First-principles data

Within r²SCAN molecular dynamics, the recoil ejection of F from the surface of initially bare Mo(100), then modified (added F: 2.5 per nm²) (kick along the outward normal to the F atom, which has 2 F-Mo bonds to the surface and is outermost, 0.79 nm² cell at 0 K) (remark: this method missed its lab check on differences between elements' cohesive energies; the fragment may still share charge with the slab where its flight was stopped) is found to have a threshold recoil energy of 5.73 eV and a ratio of the threshold recoil energy to the frozen-atom removal energy of 1.02.
Within r2SCAN meta-GGA, an O atom (bonded to 3 Ga at 1.85 to 1.88 Å) in amorphous In-Ga-Zn oxide (In:Ga:Zn = 1:3:6) (defect-free, quenched sample 8) (remark: such values missed their lab check; a learned potential made the glass) is found to have a quadrupole coupling C_Q of ¹⁷O of 5.81 MHz and a field-gradient asymmetry η of 0.25.
Within r²SCAN molecular dynamics, a recoiling Ga atom in GaP (space group F-43m) (bonded to 4 P, 144-atom cell at 0 K, kicked along [0.34 0.92 -1], 49° from pointing at a bonded neighbour, on a line that passes 1.0 Å from the Ga atom 3.7 Å ahead) (remark: not checked against measurements; from the kinematics of one head-on collision with a free atom) is found to have a minimum H ion energy to give the threshold recoil (for any lasting damage) of 203 eV, a minimum He ion energy to give the threshold recoil (for any lasting damage) of 55.5 eV, a minimum B ion energy to give the threshold recoil (for any lasting damage) of 24.5 eV, a minimum F ion energy to give the threshold recoil (for any lasting damage) of 16.9 eV, a minimum Ar ion energy to give the threshold recoil (for any lasting damage) of 12.3 eV and a minimum As ion energy to give the threshold recoil (for any lasting damage) of 11.4 eV.
Sodium at an interstitial site (Na_i) in rock-salt PbSe (space group Fm-3m, cubic) (chemical potentials referenced to the elemental phases) was studied in HSE06 hybrid DFT (remark: a lower state may be missing; not checked against measurements), where its formation energy with Fermi level in mid gap equals -0.12 eV, its most stable charge with Fermi level in mid gap equals 1 e and its formation energy with Fermi level at valence band top (charge +1) equals -0.48 eV.
the aqueous WO2(OH)-OWO2OH + H3PO4 reaction (W–O cleavage, WO3 cluster model) (without additional explicit water molecules, etchant 1 mol L⁻¹, route in which the metal binds the incoming group first) was studied in ωB97M-V/SMD//B3LYP-D4 (remark: this method missed its lab check; includes the metal's uptake of water; the metal may hold too few waters; forms with a further bridge, which can be much lower, were left out), where its Gibbs energy of the reactant complex relative to the separated reactants (25 °C) equals -3.6 kJ/mol, its Gibbs energy of the first transition state relative to the separated reactants (W-O forms, 25 °C) equals 2.5 kJ/mol, its Gibbs energy of the first intermediate relative to the separated reactants (with the bond whole and a new group other than water on the metal, 25 °C) equals -17.6 kJ/mol, its Gibbs energy of the second transition state relative to the separated reactants (W-O forms, 25 °C) equals -3.4 kJ/mol, its Gibbs energy of the second intermediate relative to the separated reactants (with the bond whole and a new group other than water on the metal, 25 °C) equals -16.0 kJ/mol and its Gibbs energy of the product complex relative to the separated reactants (25 °C) equals 14.2 kJ/mol.
The lithium–beryllium complex (Li_Ga–Be_Ga) in monoclinic Ga2O3 (charge -2, spin 1/2, on the Ga site with 4 O at a mean 1.84 Å and the Ga site with 6 O at a mean 2.00 Å, about C1 symmetry, nucleus: Be with 4 O at 1.63 to 1.74 Å, part of the defect, 1.69 Å from the atom with the most spin) was studied in PBEsol on HSE06 geometries, where its isotropic ⁹Be hyperfine coupling a equals 3.03 MHz, its axial ⁹Be hyperfine coupling b (A∥ = a + 2b) equals -1.02 MHz, its quadrupole coupling eQVzz/h of ⁹Be equals 0.46 MHz and its net spin on the atom (in its Voronoi cell) equals -0.006 electrons.
Si(OH)3-OSi(CH3)3 (a model compound for silanized oxides or low-k films) undergoing Si–O cleavage by HF2⁻ in aqueous medium (3 extra explicit H2O, [etchant] = 1 M, associative pathway) was studied in ωB97M-V/SMD//B3LYP-D4 (remark: this method missed its lab check), where its electronic energy of the reactant complex relative to the separated reactants equals -62.2 kJ/mol, its electronic energy of the first transition state relative to the separated reactants (Si-F forms and H transfer) equals 19.4 kJ/mol, its electronic energy of the intermediate relative to the separated reactants (adduct) equals -38.7 kJ/mol, its electronic energy of the second transition state relative to the separated reactants (Si-O breaks) equals -37.7 kJ/mol and its electronic energy of the product complex relative to the separated reactants equals -63.4 kJ/mol.
Within DFT (PBEsol), the band of the antisymmetric Si-C stretch of CH3 bonded to Si (mixed with the rock of CH3 bonded to Si; 2 modes per cell) at the reacting site after the step O-H* + SiMe3Cl → O-SiMe3* + HCl on hydroxylated (-111) face of monoclinic-phase HfO2 with singly coordinated OH at 2.3 nm⁻² and bridging OH at 2.3 nm⁻² (1.3 nm² supercell) (remark: the product may have lower forms) is found to have a mean length of the stretching bonds of 1.874 Å.